First-principles data

DLPNO-CCSD(T)/CBS//B3LYP-D4 plus ωB97M-V/SMD solvation gives the reaction of H₂O₂ with GeF(OH)(GeH₃)₂ in water to give H₂O and GeF(OH)(GeH₃)(OGeH₃) (undissociated molecules at 1 mol/L in pure water, no explicit solvent) (remark: checked against only a few measurements) a reaction free energy at 25 °C of -383.1 kJ/mol.
HSE06-D3//r2SCAN+rVV10 gives HBr on an a-Ta₂O₅ surface with an OH density of 4.7 nm⁻² (coverage 0.79 per nm², intact) (remark: not checked against measurements; one small patch, and a learned potential made the glass; the surface is metastable, as it has a lower form; at best metastable, as a reacted form is lower in r2SCAN+rVV10) an energy of adsorption, negative when adsorption is favorable of -0.54 eV.
DD-r2SCAN predicts that a pair made of magnesium substituting for hafnium and niobium substituting for hafnium (Mg_{Hf}–Nb_{Hf}) in monoclinic hafnium oxide (in its lowest form at each charge) (remark: the supercell may bias an open shell's anisotropy; not checked against measurements) has a minimum eigenvalue of the elastic dipole tensor P(q = -2), electron chemical potential at the VBM (positive for a defect that expands the host) of -5.1 eV, an elastic dipole P_mid (intermediate eigenvalue, positive for outward expansion of the crystal), charge -2, E_F = VBM of -0.2 eV and a P_1 in the -2 charge state for E_F = E_v (elastic dipole principal values ordered P_1 ≥ P_2 ≥ P_3, positive for dilatation of the crystal) of 6.3 eV.
G0W0@ωB97X-D3(BJ)//ωB97X-D3(BJ) gives gaseous BH2(AsH3) (name: (arsine)dihydridoboron) (remark: not checked against measurements) a binding energy of occupied level 1 counted down from the HOMO, degenerate levels counted once of 6.8 eV, a binding energy of occupied level 2 counted down from the HOMO, degenerate levels counted once of 11.8 eV, a binding energy of occupied level 3 counted down from the HOMO, degenerate levels counted once of 12.1 eV, a binding energy of occupied level 4 counted down from the HOMO, degenerate levels counted once of 13.9 eV, a binding energy of occupied level 5 counted down from the HOMO, degenerate levels counted once of 14.3 eV and a binding energy of occupied level 6 counted down from the HOMO, degenerate levels counted once of 14.6 eV.
hybrid DFT (HSE06) predicts that an O vacancy near the interface of HfO₂/SiO₂ on Si(001) (4.6 Å into the amorphous HfO2 from interface 3, the second interface of SiO2 with HfO2, at a site bonded to 3 Hf) (remark: one site in one model; this method missed its lab check) has an A_iso(177Hf) of the atom with the highest spin population, q = +1 of 365.5 MHz.
r2SCAN on r2SCAN+rVV10 geometries gives an N atom (bonded to 2 C and Ta, and to Ti of the surface; one of 2 alike) of intact adsorbed Ta(NtBu)(NEt2)3 on clean (001) face of TiSi₂ in the C54 structure (coverage 0.64 per nm²) (remark: the thin slab distorts; the surface is metastable, as it has a lower form; partly dissociated, with a bond stretched by over 18%; at best metastable, as a reacted form is lower; a bond of the surface opens) a Q_Bader of N (ground state) of -1.28 e, a Bader charge of N with the core hole (hole charge included) of -1.20 e, an adsorbate Bader electron gain in the core-hole state (overstates charge transfer) of 0.63 and a range of initial-state N 1s core-level shifts among like atoms (max − min) of 0.10 eV.
HSE06 on r2SCAN geometries gives α-Ga₂O₃ (R-3c) containing 2.6×10²¹ cm⁻³ substitutional Mo on Ga sites (6.25% site fraction) (periodic array of neutral dopants, at the undoped r2SCAN lattice, no spin-orbit coupling) (remark: not checked against measurements) an impurity scattering potential for electrons (rms matrix element times cell volume) at q = 0.86 Å⁻¹ and 1.91 eV from the conduction band edge of 13 eV Å³.
hybrid DFT (HSE06) predicts that a pair made of calcium substituting for gallium and indium substituting for gallium (Ca_{Ga}–In_{Ga}) in monoclinic gallium oxide (charge +1, spin 1, on the Ga site with 6 O at a mean 2.00 Å and the Ga site with 6 O at a mean 2.00 Å, about C1 symmetry, nucleus: Ca with 6 O at 2.13 to 2.32 Å, part of the defect, 2.32 Å from the atom with the most spin) (remark: the isotropic part lacks core polarization) has an A_iso(⁴³Ca) of 2.29 MHz and an anisotropic ⁴³Ca hyperfine constant b (A∥ = a + 2b) of -0.28 MHz.
r2SCAN+rVV10 predicts that the etch step *Ir + *OH + HBr(g) → *Ir-Br + H2O(g) (HBr turning OH into H2O; once the site has reacted with 1 HBr) on O(2×2)/Ir(111), ¼ ML in fcc sites (1.02 nm² cell) (remark: not checked against measurements; a higher saddle may lie on the way; no saddle was found; the barrier from the intact adsorbed state is unknown; the reference surface relaxed to a lower form; the saddle covers only a later part of the step) has an energy barrier from the start of the reaction path of 0.00 eV.
HSE06 on r2SCAN geometries predicts that silicon carbide (SiC) [F4̄3m] (in tension along [211], other stresses relaxed) (remark: the same calculation in r2SCAN missed its lab check) has an ideal tensile strength estimated at the r2SCAN peak strain of 53.9 GPa.
B3LYP-D4/C-PCM predicts that the aqueous cleavage of the Si-P bond of SiH2(OH)-PH2 (a cluster model of phosphorus-doped silicon) by acid hydrolysis with H3O⁺ (3 further explicit waters, etchant at 1 mol/L, direct path with no adduct) (remark: this method missed its lab check; probably too high, as the hydronium must stay beside the bond) has a ΔG at 25 °C from the lower to the upper of the two points defining the ωB97M-V barrier of 62.0 kJ/mol.
HISS predicts that an N vacancy with added O near the interface of Si3N4 on the polar faces of GaN (1.4 Å into the amorphous Si3N4 from interface 2, the N face, (000-1), of GaN against Si3N4) (remark: one site in one model; not checked against measurements) has an E_bind of O (isolated-atom reference, positive = stable against loss of the atom), same charge +1 with and without the atom of 7.79 eV, an E_bind of O (isolated-atom reference, positive = stable against loss of the atom), same charge 0 with and without the atom of 7.46 eV, an E_bind of O (isolated-atom reference, positive = stable against loss of the atom), same charge -1 with and without the atom of 8.40 eV, an E_bind(O) (relative to the isolated atom, ε_F at the VBM of GaN, positive if exothermic) of 7.79 eV, an oxygen binding energy referenced to the isolated atom (Fermi energy at the center of the GaN bandgap, positive if favorable) of 7.79 eV and an energy released on binding a free O atom with the Fermi level at the bottom of the GaN conduction band of 8.40 eV.
ωB97X-D3(BJ) predicts that the reactant complex of the gas-phase protolysis Pt(CH3)2(cod) + H2O2 → Pt(CH3)(OOH)(cod) + CH4 (singlet; cod: 1,5-cyclooctadiene) has a Pt–C separation for the bond that undergoes scission in the reaction of 2.06 angstrom, a Mayer bond order of the reaction's scissile Pt–C bond of 0.97, a H–O separation for the bond that undergoes scission in the reaction of 0.98 angstrom, a Mayer bond order of the reaction's scissile H–O bond of 0.85, a Pt-O internuclear distance for the bond formed in going from reactants to products of 3.33 angstrom and a Mayer bond order of the Pt–O bond formed in the reaction of 0.08.
hybrid DFT (HSE06) predicts that ruthenium substituting for titanium (Ru_{Ti}) in tetragonal strontium titanate [I4/mcm] (charge +1, spin 3/2, about C1 symmetry, nucleus: Ti with 6 O at 1.87 to 2.04 Å, 3.93 Å from the atom with the most spin, mean of 3 alike) (remark: hardly checked against measurements for such a metal; some of the distortion may be the host's own) has a ⁴⁷Ti isotropic hyperfine coupling constant of 0.53 MHz and an axial component of the ⁴⁷Ti hyperfine tensor, (A∥ − a_iso)/2 of -0.02 MHz.
hybrid DFT (HSE06) predicts that a pair made of boron substituting for gallium and iron substituting for gallium (B_{Ga}–Fe_{Ga}) in hexagonal gallium nitride (charge +1, spin 3, about C1 symmetry, nucleus: Ga with 4 N at 1.94 to 1.96 Å, 3.18 Å from the atom with the most spin) (remark: a state with opposed spins is lower; not HSE06's ground state) has a ⁶⁹Ga quadrupole coupling constant of 5.65 MHz, a η of 0.70, an atomic spin population (Voronoi partitioning) of 0.009 electrons, a local s-channel spin population (PAW-sphere projection) of 0.002 electrons, a l = 1 component of the spin population in the atom's PAW sphere of 0.005 electrons and a d-projected spin magnetization within the atom's PAW sphere of 0.004 electrons.
DFT (PBEsol) gives randomly distributed Si_Lu substitutional defects in lutetium monosilicide (LuSi) [Cmcm] (6.2 per 100 lattice sites, or 12% of the Lu sites) (remark: many defects may have changed form on relaxing) a typical Lu–Lu nearest-neighbor distance of 3.42 angstrom, a typical nearest-neighbor distance from Lu to Si of 2.82 angstrom and a typical Si–Si nearest-neighbor distance of 2.42 angstrom.